DFT results

DFT (r2SCAN) run on La3Al2 [No. 71], (112)-oriented surface finished: γ_surf = 0.85 J m-2
DFT (r2SCAN) run on MgAs2O6 [No. 162], (11-22)-oriented surface finished: γ_surf = 1.14 J m-2